Simulation summary

| Crystal | Space group | System | Theory | avg. 1NN radial relaxation around the defect (+ outward, − inward) [Å] | Maximum atomic displacement in the host lattice [Å] |
|---|---|---|---|---|---|
| W3MoO12 | Pmm2, no. 25 | neutral O vacancy defect (site 1 of 5), 32-atom cell | DFT-PBE | 0.433 | 0.433 |